First-principles data

formula  symmetry  case  theory  remark  result
H:Si(001)-2×1  -  band of the twist of SiH2 bonded to two Si (2 modes per cell) at the reacting site before the step H* + H* → H2(g) (with one atom from each of two neighbouring top atoms that aren't dimerised (SiH-H and SiH-H); each site atom also has an outer H), in-plane cell area of 2.4 nm²  PBEsol  not checked against measurements  infrared intensity per cell for polarization perpendicular to the surface 0.0 km/mol
clean CuO(111) surface  -  reaction Cu* + TiCl4(g) → [1 Ti in Cu's place, with 2 Cl adsorbed]* + CuCl2(g) at a top Cu atom (originally bonded to 3 O), surface area of 1.39 nm² per cell  HSE06-D3(BJ)//r2SCAN+rVV10  not checked against measurements; another spin state is close in energy; r2SCAN+rVV10 distorts this crystal's cell  energy change of the conversion reaction -1.60 eV
GaInO4Zn  P2/m  oxygen–aluminum complex (O_i–Al_Zn), Ga and Zn ordered in rows, charge -1, C1 symmetry, local vibrational mode: the highest of 5 found about its light atoms  RPBE at r2SCAN's lattice  its lab check passed, but had no case like this; further local modes may be missing  harmonic frequency calculated in the 84-atom host supercell with one k-point 919 cm^-1
the gas-phase reaction NI2 → NI + I  -  -  r2SCAN-D4//PBE0-D3(BJ)  not checked against measurements  enthalpy of bond dissociation at 298 K 125.5 kJ mol⁻¹